Simulation summary

When a substitutional Sn impurity at the Se site (SnSe) in trigonal ZnMgSeS [P3m1] is calculated with r2SCAN, against HSE06's band edges, the defect's donor level, below the conduction-band bottom is 1.66 eV and the defect's deepest level, from the nearer band edge is 1.43 eV.
When MnCaSi2O6 (C2/c) is measured, the density is 3.6 g/cm³ (johannsenite). We ran r²SCAN on monoclinic MnCaSi2O6 [C2/c] and found that its density is 3.56 g/cm³, its energy above competing phases is -1 meV/atom and its cohesive energy is 6.11 eV/atom.
When monoclinic Sc5N4 [C2/m] is calculated with PBEsol, the shear modulus is 129 GPa and the Young's modulus is 309 GPa.
When hexagonal InRuSc [P-62m] is calculated with r²SCAN, the shear modulus is 15 GPa and the Young's modulus is 43 GPa.